Sr2IrBiO6 (space group P-1)
functional: SevenNet-l3i5 (machine-learned potential)
remark: not the ground state
formation energy: -1.73 eV per atom

GaBr<sub>2</sub>I (space group C2/m), at 2 GPa
functional: rVV10
theoretical band gap: 2.09 eV